a ferroelectric Pca2_1 Hf0.5Zr0.5O2(001) film sandwiched between W(110) electrodes under short-circuit conditions (8 cation planes thick, ordered alloy, bcc W strained to fit the film, abrupt single-domain model, polarization counted from cubic fluorite, with V in place of all the outermost cations and 1/2 O added for each outermost cation at its top interface, polarized toward the top interface) was studied in RPBE on r2SCAN+rVV10 geometries (remark: not checked against measurements; sensitive to spin), where its out-of-plane electric field in the film (negative when opposite to the polarization) equals 5.0 MV/cm.
Ta at the Ga position in GaP (total magnetization (μB): 2 for q = 0, 1 for q = -1) was studied in DFT-r2SCAN (remark: the spin is unsure; such values missed their lab check), where its emission FWHM at 0 K for hole capture in charge state -1 equals 0.11 eV.
An ordered monolayer of the phosphonic acid C6H7O3P (R-PO(OH)2 → RPO3H* + ½ H2, R = phenyl) on bare CoSi2(111), ending in a Si-Co-Si trilayer (Γ = 4.1 molecules nm⁻², 2/cell) was studied in rev-vdW-DF2 (remark: not checked against measurements), where its work function of the bare surface equals 5.32 eV.
One impact of a neutral 35 eV Ar atom on GaN(0001) with three Cl for every four top Ga atoms (straight down the normal, aimed 1.42 Å off the Cl atom sitting 1.8 Å above the top and 0.16 Å off the Ga atom sitting 0.1 Å below the top, slab at 0 K) was studied in PBEsol molecular dynamics (remark: not checked against measurements; one trajectory, not a mean), where its number of the slab's original bonds that stay broken between surviving atoms after relaxing equals 3 and its count of newly formed bonds among the remaining slab atoms after relaxation equals 2.
A free-standing 1.12 nm thick (111) film of OsAl (Pm-3m) (13 atomic layers, both faces Al-terminated, 300 K, current along [10-1]) was studied in PBEsol on rescaled r2SCAN geometries (remark: not checked against measurements), where its ballistic conductance per unit width for a Fermi level shift of -0.2 eV equals 12.2 G₀/nm, its ballistic conductance per unit width for a Fermi level shift of -0.1 eV equals 12.3 G₀/nm, its ballistic conductance per unit width for a Fermi level shift of +0.1 eV equals 10.4 G₀/nm and its ballistic conductance per unit width for a Fermi level shift of +0.2 eV equals 10.3 G₀/nm.
interstitial H near the interface of amorphous Y2O3 on amorphous SiO2 (2.0 Å into the amorphous SiO2 from interface 1, bonded to 1 O at charge +1, bonded to 1 Si at charge -1) was studied in DFT-HSE06 (remark: one site in one model), where its net spin magnetic moment in charge state +1 equals 0.00 Bohr magnetons, its distance from the H atom to its nearest bonded neighbor, O, in the +1 charge state equals 0.975 Å and its IAO charge of the H atom, charge state +1 equals 0.40 e.
Within HSE06 on r2SCAN geometries, an O atom (neighbours In at 2.10 Å (which has 5 O), In at 2.13 Å (6 O), In at 2.25 Å (6 O), In at 2.42 Å (5 O); 3.06 Å from the defect) at an O vacancy with one H 3.6 Å away (charge 0; as H on metal; the missing O was bonded to 4 In; the metals nearest to the vacant site are In at 2.0 Å, In at 2.2 Å, In at 2.4 Å, In at 2.5 Å and In at 3.5 Å) in amorphous In-Zn-O with In:Zn = 5:1 (remark: not checked against measurements; a learned potential made the glass; it may ionize in a larger cell; this form is never the stable one in HSE06) is found to have an A_iso(¹⁷O) of -49.6 MHz, a principal ¹⁷O hyperfine coupling constant of smallest magnitude of -41.8 MHz, an intermediate-magnitude ¹⁷O A-tensor principal component of -42.2 MHz and a largest-magnitude principal value of the ¹⁷O hyperfine tensor of -64.8 MHz.
Within r2SCAN+rVV10, a free-standing (0001) film of 6 cation layers cut from hexagonal (P-3m1) La2O3 (indexed on a 3.9 × 3.9 × 6.1 Å cell, 2×2 cell, bare, doped with 1 Y for La per 53 Å² cell, dopants in the second cation layer) (remark: this method missed its lab check) is found to have a dopant segregation energy E_seg referenced to the film's middle layers (negative when segregation is favoured) of -0.119 eV per Y.
Within DD-PBE0 on HSE06 geometries, La at the Al position adjacent to Zr at the Al position in corundum (Al2O3) (charge +2, spin 1/2, about C1 symmetry, nucleus: Al with 6 O at 1.77 to 2.24 Å, 2.24 Å from the atom with the most spin) is found to have a quadrupole coupling constant CQ(²⁷Al) of -8.24 MHz and a spin density integrated over the atom's Voronoi cell of -0.007 electrons.
gaseous VCl3(NHtBu) (name: (tert-butylamido)trichlorovanadium) was studied in ωB97X-D3(BJ), where its largest Cl–V–N bond angle equals 109 degrees.
the reaction Ru(CH2CHCH2)2(cod)* + H* → Ru(CH2CHCH2)(cod)* + CH3CHCH2* on Ru(0001) precovered with 10.1 H per nm² (1.59 nm² cell, cod: 1,5-cyclooctadiene) was studied in harmonic transition-state theory on optB88-vdW//rev-vdW-DF2 (remark: the same calculation in rev-vdW-DF2 missed its lab check on clean surfaces' barriers; the search may have missed a lower arrangement of the layer; only an estimate, as no saddle converged; may be too fast, as any rise to the separated fragments isn't counted), where its log10(kf/s⁻¹) at 200 °C, per site at unit coverages equals 1.2, its log10(kf/s⁻¹) at 300 °C, per site at unit coverages equals 3.5 and its log10(kf/s⁻¹) at 400 °C, per site at unit coverages equals 5.1.
the elementary step Rh(CH2CHCH2)(CO)2* → Rh(CH2CHCH)(CO)2* + H* on the Cl-precovered (7.6 per nm²) Si-terminated RhSi(011) surface of MnP type, axes b < a < c (1.58 nm² surface supercell) was studied in optB88-vdW//rev-vdW-DF2 (remark: the same calculation in rev-vdW-DF2 missed its lab check on clean surfaces' barriers; the layer rearranges into a higher form than its reference, and a lower one may exist; the barrier may be too low, as DFT didn't follow the whole path), where its activation barrier relative to the adsorbed reactant equals 1.09 eV, its transition-state energy referenced to the vapour-phase reactant equals 0.01 eV and its change in transition-state energy from the clean surface, with both energies relative to the gas equals 1.34 eV.
Ba at the Si position in HfO4Si (I41/amd) (best-case growth conditions for incorporation, μ_Ba = -5.95 eV and μ_Si = -7.1 eV with the elemental standard states as zero) was studied in r2SCAN with HSE06 band edges + a polaron self-interaction correction (remark: not converged with the cell's size; not checked against measurements), where its defect formation energy at the valence band maximum (q = -1) equals 11.63 eV.
the reaction Hf(N(CH3)2)2(NH2)(Cp)* → Hf(HN(CH3)2)(N(CH3)2)Cp(NH)* on Hf/N-terminated HfN(100) was studied in RPBE//rev-vdW-DF2 (remark: a much lower path may exist), where its activation barrier relative to the adsorbed reactant equals 1.58 eV.
Within rev-vdW-DF2, HCO adsorbed on Al-terminated NiAl(100) (remark: this method missed its lab check) is found to have a formation energy E_f with respect to gaseous CH4, H2O and H2 of -0.15 eV.
Within harmonic transition-state theory on rev-vdW-DF2, the elementary step cyclo[CCH(O)CH2CH2CCHCH2CH2]* → cyclo[CCH(O)CH2CH2CCHCHCH2]* + H* on the Rh(100) surface (remark: this method missed its lab check on barriers; the path may rise further; only an estimate, as no saddle converged) is found to have a log10 kf(200 °C) in s⁻¹ of 10.1, a log10 kf(300 °C) in s⁻¹ of 10.5, a log10 kf(400 °C) in s⁻¹ of 10.9 and a log10 kb (s⁻¹ per site, unit coverages) at 300 °C of 4.4.